Calculated properties

compound & space group & case & functional & remark & result \\
\hline
hexagonal Ta4ZnGaC2 (11-20) & No. 187 & d_slab = 4.6 Å & HSE06 & - & theoretical band gap 0.00 eV \\
monoclinic Hg3Se2Te (010) & No. 9 & d_slab = 20.0 Å & HSE06 & - & theoretical smallest direct gap 0.509 eV \\
CsI2F & P4/mmm & - & HISS & - & electron effective mass 0.37 m_e \\
orthorhombic ordered PtGe0.5Sn0.5 (100) & No. 59 & d_slab = 4.0 Å & r2SCAN & - & density of states within about 0.2 eV of the Fermi level 0.544 states/eV per atom \\
LaAu4AgGa2 & R-3m & Cd substituting for Ag, 1 in 4 & PBEsol & - & density of states within about 0.4 eV of the Fermi level 0.361 states/eV per atom \\
Cs2MnF2Cl4 & I4/mmm & - & PBEsol & - & formation energy -1.92 eV/atom \\
monoclinic Sc6AsP2Sb3 & No. 12 & - & optB88-vdW & doubtful: it includes the strain energy of another functional's geometry & energy of mixing from Sc2AsSb and Sc2PSb in the R-3m structure 2.006 meV/atom \\
SrIr2In2 & I4/mmm & (100) surface, 9.0 Å film & PBEsol & - & work function 4.02 eV \\